Computed values

Task: estimate the r2SCAN+D3(BJ) result for the (010) surface plane of MgZn6Ga2 in Immm (thickness t = 7.4 Å).
Answer: D(E) averaged from about 0.2 eV below to about 0.2 eV above EF 0.368 states/eV per atom

Task: estimate the HSE06 result for the (010) surface plane of Cs2Cd2SPo2 in C2/m (thickness t = 7.1 Å).
Answer: conduction band minimum below the vacuum level 2.66 eV

Task: estimate the HSE06 result for the (10-10) surface plane of Y3Rh2NiIn3 in P-62m (thickness t = 6.4 Å).
Answer: calculated E_gap 0.00 eV

Task: estimate the PBEsol result for the (110) surface plane of RuZn4 in I4/m (thickness t = 13.2 Å).
Answer: surface energy σ 1.22 J/m2

Task: estimate the r2SCAN result for the (110) surface plane of FeRhPdZn in F-43m (thickness t = 6.3 Å).
Answer: surface energy σ 1.79 J/m2

Task: estimate the r2SCAN result for the (110) surface of Ta2WMo3N4 in P4mm (4.2 Å film).
Answer: D(E) averaged from about 0.2 eV below to about 0.2 eV above EF 0.809 states/eV per atom

Q: What does TM give for C substituting for Ge (site 2 of 4) in SnSi2Ge3 in P-4m2 (1 in 12) (remark: doubtful: it includes the strain energy of another functional's geometry)?
A: The substitutional energy is 1.56 eV.

Q: What does SG4 give for neutral Zr on the Ru site (site 1 of 3) in Zr4Ru5Ga in P4/mmm (vs. pure elements, 40 atoms/cell) (remark: doubtful: it includes the strain energy of another functional's geometry)?
A: The ΔEf is 2.49 eV.

Q: What does HSE03 give for FePt4Zn in P4/mmm?
A: The net spin moment is 0.68 μB/atom.

Q: What does PET-MAD-S 1.6 (machine-learned potential) give for the (100) surface plane of MgYSc in P4/nmm (thickness t = 8.4 Å)?
A: The surface energy σ is 1.12 J/m2.

Q: What does r2SCAN+rVV10 give for CrZnSF5 in P1?
A: The highest spin moment of any atom is 2.541 μB.

Task: estimate the r2SCAN+rVV10 result for N at the C position in Ni6In2C in P4/mmm (substitution level 1/4).
Answer: D(E) averaged from about 0.4 eV below to about 0.4 eV above EF 0.651 states/eV per atom

Q: What does r2SCAN give for PtCu5Ni in P1?
A: The D(E) averaged from about 0.4 eV below to about 0.4 eV above EF is 0.504 states/eV per atom and the alloy formation enthalpy from the R-3 parent compounds PtNi6 and PtCu6 is 16.56 meV atom⁻¹.

Q: What does PET-OMat-S (machine-learned potential) give for Pd4Ni2Pt3 in Fmm2?
A: The bulk modulus B0 is 191 GPa.

Q: What does r2SCAN give for the (010) surface plane of SrH2PbO2Br2 in Cm (thickness t = 6.0 Å)?
A: The separation of the film's two opposite outermost atomic planes is 5.742 Å and the minimum distance between any two atoms is 0.961 Å.

Task: estimate the vdW-DF-cx result for HfIn7Bi8 in C2 (pair in the far arrangement).
Answer: D(E) averaged from about 0.4 eV below to about 0.4 eV above EF 0.492 states/eV per atom

Task: estimate the LDA result for a neutral C-site vacancy in V2CS in R-3m (supercell of 28 atoms).
Answer: D(E) averaged from about 0.4 eV below to about 0.4 eV above EF 0.692 states/eV per atom

Task: estimate the HSE06 result for the (100) surface plane of Ag2GeSSe2 in Cmc21 (thickness t = 18.2 Å).
Answer: surface energy σ 0.08 J/m2

Task: estimate the r2SCAN result for Co2Si3Ge in Pn-3m.
Answer: volume 13.0 Å3/atom

Task: estimate the r2SCAN+D3(BJ)-ATM result for the (110) surface plane of Hf3Pd5 in P4/mmm (thickness t = 4.8 Å).
Answer: vacuum work function 4.13 eV

Task: estimate the HISS result for the (110) surface plane of NbW2Ge2Si4 in I4mm (thickness t = 4.6 Å) (remark: doubtful: it includes the strain energy of another functional's geometry).
Answer: surface energy σ 2.29 J/m2

Q: What does PBEsol give for CuGe2P3 in Imm2?
A: The D(E) averaged from about 0.2 eV below to about 0.2 eV above EF is 0.083 states/eV per atom, the polycrystalline shear modulus in the Voigt-Reuss-Hill approximation is 51.75 GPa, the modulus of elasticity (Hill average) is 129.9 GPa, the Voigt-Reuss-Hill Poisson ratio ν_VRH is 0.256, the vL (polycrystal) is 5.987 km s⁻¹ and the speed of sound (shear waves, polycrystal) is 3.430 km s⁻¹.

Task: estimate the r2SCAN+rVV10 result for Pt3Al in I4/mcm.
Answer: D(E) averaged from about 0.4 eV below to about 0.4 eV above EF 0.472 states/eV per atom

Q: What does LDA give for Hf2SeSTe2 in C2/m?
A: The calculated E_gap is 0.00 eV.

Task: estimate the HSE06+D3(BJ) result for Se at the Cl position in ReCl2Br2 in Immm (substitution level 1/12) (remark: doubtful).
Answer: calculated largest Eg near the Fermi energy 0.782 eV

Q: What does HSE06 give for the (110) surface plane of BaSrPt in F-43m (thickness t = 5.3 Å) (remark: doubtful: it includes the strain energy of another functional's geometry)?
A: The surface energy σ is 0.41 J/m2.

Task: estimate the MS0 result for Ba4LiAg3Cu4As8 in I-42m (remark: doubtful: it includes the strain energy of another functional's geometry).
Answer: ΔEf -0.63 eV per atom

Q: What does PBEsol give for H at the N position (site 6 of 6) in HfZr4NbN6 in P3m1 (substitution level 1/18)?
A: The D(E) averaged from about 0.4 eV below to about 0.4 eV above EF is 0.323 states/eV per atom.

Q: What does r2SCAN give for the (100) surface plane of Si4CGe3 in I-42m (thickness t = 5.2 Å)?
A: The surface energy σ is 1.38 J/m2.

Task: estimate the DD-RSH-CAM result for monoclinic Ba2TiO4.
Answer: calculated largest Eg near the Fermi energy 7.306 eV and calculated E_LUMO − E_HOMO 7.306 eV

Q: What does HSEsol give for the (100) surface plane of ZrMo4 in I4/m (thickness t = 14.3 Å)?
A: The D(E) averaged from about 0.2 eV below to about 0.2 eV above EF is 0.619 states/eV per atom.

Q: What does LDA give for Ti2FeIn in P4/mmm?
A: The D(E) averaged from about 0.2 eV below to about 0.2 eV above EF is 1.104 states/eV per atom and the Fermi-surface average of vF is 1.809 10⁵ m/s.